First-principles data

wurtzite GaN (P63mc), P on N's site next to P on N's site, charge +1, spin 1/2, about Cs symmetry, nucleus: Ga with 3 N at 1.92 to 1.93 Å and 1 P at 2.24 Å, 2.24 Å from the atom with the most spin, mean of 2 alike | HSE06 (remark: this charge is never the stable one; the isotropic part lacks core polarization) | A_iso(⁶⁹Ga) -25.8 MHz | Ga-69 dipolar hyperfine constant A_dip (A∥ = A_iso + 2A_dip) -1.16 MHz
beta-gallium sesquioxide (C2/m), complex of Ga-site Zr and Ga-site Fe (Zr_Ga–Fe_Ga), charge +1, spin 5/2, on the Ga site with 6 O at a mean 2.00 Å and the Ga site with 6 O at a mean 2.00 Å, about C1 symmetry, nucleus: Ga with 4 O at 1.83 to 1.86 Å, 3.29 Å from the atom with the most spin | HSE06 (remark: the isotropic part lacks core polarization) | A_iso(⁶⁹Ga) 5.39 MHz | Ga-69 dipolar hyperfine constant A_dip (A∥ = A_iso + 2A_dip) 0.83 MHz